Calculated properties

- hexagonal SnZr₆Mg (P6̄m2): GGA-PBEsol (remark: doubtful) electron-phonon resistivity at 300 K 63 μΩ·cm
- monoclinic Pb₂ZnMgBr₈ (C2/m): r2SCAN+D3(BJ) mean atomic volume 31 Å3/atom
- beta-AuTi₃ (Pm3̄n): GGA-PBEsol lowest zone-center optical phonon frequency (negative if imaginary) 107.3 cm⁻¹
- Ga2AlN2P (Imm2), +1.5% biaxial strain in the (100) plane, other dimensions held: WC elastic strain energy 6.631 meV per atom, direction-averaged in-plane stress σ_ip (positive for tension) 5.102 GPa
- monoclinic V₃NbTa (Cm): r²SCAN D_calc 9.281 g/cm^3, mean distance to the closest neighbouring atom 2.608 Å, cell parameter a 9.885 Å, unit-cell parameter b 3.120 Å, unit-cell parameter c 6.856 Å, lattice angle β of the conventional cell 133.8 deg
- orthorhombic Co₂Rb₃CsO₄ (Amm2): HSE ΔE_f -1.3 eV/atom
- trigonal HgCd₃Se₂Te₂ (P3m1): r²SCAN (remark: without LO-TO splitting) highest Γ-point phonon frequency 186 cm⁻¹
- orthorhombic SnSi₄C (Imm2), under an applied pressure of 8 GPa: PET-OMat-S (machine-learned potential) mean atomic volume 17 Å3/atom